CsPu(SO4)2 in P-1 by r2SCAN meta-GGA -> sizes of spin moments (with spin-orbit coupling, Pu) 4.30 μB, net spin moment (with spin-orbit coupling) 4.85 μB per formula unit